Computed values

Calculations on Ru12Mo3V (Imm2) with GGA-PBEsol yield an average distance between Mo and its 12 nearest neighbours of 2.686 Å. Calculations on ordered Mo0.5W1.5Ru5Cu (Imm2) with r²SCAN yield an average distance between Mo and its 12 nearest neighbours of 2.692 Å. With r²SCAN, we obtain for MoWPt4 (C2/m) an average distance between Mo and its 12 nearest neighbours of 2.775 Å. Calculations on Co5Mo2Cr (Cmmm) with r²SCAN (remark: doubtful) yield an average distance between Mo and its 12 nearest neighbours of 2.566 Å.